At the r2SCAN level, a dilute Sn solute in cubic ZrCu$_2$Zn (Fm-3m, cubic) (remark: it replaces Zn; with a chemical potential of -0.35 eV for the replaced atom) shows an E$_{sol}$ relative to the pure solute element of -0.67 eV. According to r2SCAN, a dilute Ba solute in monoclinic ordered TiGe$_{0.75}$Si$_{0.25}$ (P2$_1$/m, monoclinic) (remark: it replaces Ti; with a chemical potential of -1.33 eV for the replaced atom) has an E$_{sol}$ relative to the pure solute element of 3.94 eV. According to r2SCAN, a dilute Ba solute in Pt5Se4 (P21/c) (remark: it replaces Se; with a chemical potential of -0.84 eV for the replaced atom) has an E$_{sol}$ relative to the pure solute element of -0.60 eV. According to r2SCAN, a dilute Hf solute on Nb's site in WC-type NbN (P-6m2) (remark: with a chemical potential of -1.63 eV for the replaced atom) has an E$_{sol}$ relative to the pure solute element of -1.97 eV. At the r2SCAN level, a dilute Co solute in alpha-MoSi2 (I4/mmm) (remark: it replaces Mo; with a chemical potential of -1.41 eV for the replaced atom) shows an E$_{sol}$ relative to the pure solute element of 0.69 eV. According to r2SCAN, a dilute O atom occupying a B lattice site in tetragonal Co$_2$B (I4/mcm, tetragonal) (remark: with a chemical potential of -0.57 eV for the replaced atom) has an E$_{sol}$ relative to the pure solute element of 1.27 eV. According to r2SCAN, a dilute O solute on B's site in MoCoB (Pnma) (remark: with a chemical potential of -1.15 eV for the replaced atom) has an E$_{sol}$ relative to the pure solute element of -0.11 eV. At the r2SCAN level, a dilute Sn solute in orthorhombic YCu$_2$ (Imma, orthorhombic) (remark: it replaces Cu; with a chemical potential of -0.25 eV for the replaced atom) shows an E$_{sol}$ relative to the pure solute element of -0.86 eV. According to r2SCAN, a dilute Nb solute in alpha-Sn (Fd-3m) (remark: it replaces Sn) has an E$_{sol}$ relative to the pure solute element of 2.81 eV, a ΔH$_{sol}$ at saturation of 3.15 eV, a volume difference relative to the pure host of -2.8 Å³ per solute atom and an impurity moment μ$_{imp}$ of 1.3 μB. At the r2SCAN level, a dilute Al solute in tetragonal Cr$_3$PdN (P-4m2, tetragonal) (remark: it replaces Cr; with a chemical potential of 0.0 eV for the replaced atom) shows an E$_{sol}$ relative to the pure solute element of -0.82 eV. According to r2SCAN, a dilute Se solute in alpha-Ta$_3$Ge (remark: it replaces Ge; with a chemical potential of -1.24 eV for the replaced atom) has an E$_{sol}$ relative to the pure solute element of -0.87 eV. At the r2SCAN level, a dilute Cu solute in hexagonal Hf$_3$Al$_3$C$_5$ (P6$_3$/mmc, hexagonal) (remark: it replaces Al; with a chemical potential of -0.42 eV for the replaced atom) shows an E$_{sol}$ relative to the pure solute element of 1.13 eV. According to r2SCAN+rVV10, a dilute W solute in rhombohedral Sb (R-3m, rhombohedral) (remark: it replaces Sb) has an E$_{sol}$ relative to the pure solute element of 3.20 eV, a ΔH$_{sol}$ at saturation of 3.20 eV, a volume difference relative to the pure host of -19.6 Å³ per solute atom and an impurity moment μ$_{imp}$ of 1.8 μB. At the r2SCAN level, a dilute P solute in HfMn6Ge6 (P6/mmm) (remark: it replaces Ge; with a chemical potential of 0.0 eV for the replaced atom) shows an E$_{sol}$ relative to the pure solute element of -0.63 eV. According to r2SCAN, a dilute Bi solute in tau7-Fe$_2$Al$_3$Si$_3$ (remark: it replaces Si; with a chemical potential of 0.0 eV for the replaced atom) has an E$_{sol}$ relative to the pure solute element of 2.08 eV. At the r2SCAN level, a dilute Sn solute in tetragonal Sc$_2$Ru$_5$GaSi$_2$ (P4/mbm, tetragonal) (remark: it replaces Ga; with a chemical potential of -1.02 eV for the replaced atom) shows an E$_{sol}$ relative to the pure solute element of -0.81 eV. According to r2SCAN, a dilute Pd solute in hexagonal CaZn$_2$ (P6$_3$/mmc, hexagonal) (remark: it replaces Zn; with a chemical potential of -0.34 eV for the replaced atom) has an E$_{sol}$ relative to the pure solute element of -1.41 eV. At the r2SCAN+rVV10 level, a dilute Si solute in 1T-TiSe$_2$ (P-3m1, trigonal) (remark: it replaces Ti; with a chemical potential of -3.91 eV for the replaced atom) shows an E$_{sol}$ relative to the pure solute element of -0.73 eV. According to r2SCAN+rVV10, a dilute Ba solute in cubic SnTe (remark: it replaces Sn; with a chemical potential of -0.49 eV for the replaced atom) has an E$_{sol}$ relative to the pure solute element of -3.47 eV. According to r2SCAN, a dilute Al solute in Ta5B6 (Cmmm) (remark: it replaces Ta; with a chemical potential of -1.31 eV for the replaced atom) has an E$_{sol}$ relative to the pure solute element of 0.79 eV. At the r2SCAN level, a dilute Sn solute in delta-TaN (Fm-3m, cubic) (remark: it replaces Ta; with a chemical potential of -0.6 eV for the replaced atom) shows an E$_{sol}$ relative to the pure solute element of 3.29 eV. According to r2SCAN, a dilute Sc solute in hexagonal NiPtZn$_3$Sn$_2$ (P6$_3$/mmc, hexagonal) (remark: it replaces Sn; with a chemical potential of -0.09 eV for the replaced atom) has an E$_{sol}$ relative to the pure solute element of -1.24 eV. At the r2SCAN level, a dilute Ga solute in tetragonal Fe$_7$Al (I4/mmm, tetragonal) (remark: it replaces Al; with a chemical potential of -0.83 eV for the replaced atom) shows an E$_{sol}$ relative to the pure solute element of -0.56 eV. According to r2SCAN+rVV10, a dilute Sn solute in 1T-VS$_2$ (remark: it replaces V; with a chemical potential of -3.08 eV for the replaced atom) has an E$_{sol}$ relative to the pure solute element of -0.36 eV. At the r2SCAN level, a dilute Ti atom occupying a Ru lattice site in orthorhombic RuB$_2$ (remark: with a chemical potential of -0.94 eV for the replaced atom) shows an E$_{sol}$ relative to the pure solute element of -1.93 eV. At the r2SCAN level, a dilute Ba solute in MoP (P-6m2) (remark: it replaces Mo; with a chemical potential of -1.16 eV for the replaced atom) shows an E$_{sol}$ relative to the pure solute element of 5.01 eV. At the r2SCAN level, a dilute Hf atom occupying a Ti lattice site in cubic Ti$_4$ON$_3$ (Pm-3m, cubic) (remark: with a chemical potential of -1.0 eV for the replaced atom) shows an E$_{sol}$ relative to the pure solute element of -0.69 eV. According to r2SCAN, a dilute Ca atom occupying a Ta lattice site in AlB2-type TaB$_2$ (P6/mmm, hexagonal) (remark: with a chemical potential of -1.32 eV for the replaced atom) has an E$_{sol}$ relative to the pure solute element of -1.12 eV. At the r2SCAN level, a dilute N solute on O's site in Ga2Ti7O6 (C2/m) (remark: with a chemical potential of -4.88 eV for the replaced atom) shows an E$_{sol}$ relative to the pure solute element of -2.74 eV. According to r2SCAN+rVV10, a dilute Mn solute in 1T-HfTe$_2$ (remark: it replaces Hf; with a chemical potential of -2.89 eV for the replaced atom) has an E$_{sol}$ relative to the pure solute element of -0.77 eV. At the r2SCAN level, a dilute Rh solute in rhombohedral BaMo$_6$S$_8$ (R-3, rhombohedral) (remark: it replaces Mo; with a chemical potential of -0.27 eV for the replaced atom) shows an E$_{sol}$ relative to the pure solute element of -0.20 eV. According to r2SCAN, a dilute Ti atom occupying a Ru lattice site in tetragonal RuO$_2$ (P4$_2$/mnm, tetragonal) (remark: with a chemical potential of -1.38 eV for the replaced atom) has an E$_{sol}$ relative to the pure solute element of -7.23 eV.